Simulation summary

DFT (PBE) run on BaSrZr2O6 (No. 123) finished: energy of mixing from BaZrO3 and SrZrO3 in the Pm-3m structure = 1.181 meV/atom
SevenNet-0+D3(BJ) (machine-learned potential) run on Ba3SrZr4O12 (No. 229) (remark: doubtful: the cell and its end members may not have kept one structure) finished: energy of mixing from BaZrO3 and SrZrO3 in the Pm-3m structure = 0.212 meV/atom